DFT results

1. wurtzite AlN with Mg on 37.5% of the cation sites and Mo on 12.5% of the cation sites, stress-free, one quasi-random Al24Mg18Mo6N48 cell: r2SCAN+rVV10 (remark: an electronic state is unsure) density 3.497 g/cc